First-principles data

HfTi2CN2 (Immm) by r²SCAN => mean atomic volume 10.5 Å3/atom
Y7H2O7F5 (R3) by an estimate of Ce³⁺'s light (r2SCAN+U ΔSCF and a learned potential's force constants, scaled to measurement) => predicted energy of the 5d–4f luminescence of Ce³⁺ 2.29 eV
Cs2GeTeSe2 (C2/m) by an optimally tuned hybrid (PBE-based, with a spin-orbit correction) => theoretical band gap indirectness (E_dir − E_g) from the optimally tuned hybrid 0.08 eV
Th3Co3Sb4 (I-43d), (110) surface plane by r²SCAN => surface energy σ 1.07 J/m2
CsFe4Al7O17 (P63/mmc) by r2SCAN+U => compression modulus 155 GPa
CdSnS2 (Pnma) by r²SCAN => elastic shear modulus 18 GPa, Young's modulus of elasticity 46 GPa
SrHo2Te4 (R-3m) by r2SCAN+rVV10 => heat of formation -1.71 eV/atom
HfZrAl19B42 (Pm), (010) surface plane by r²SCAN => surface energy σ 1.46 J/m2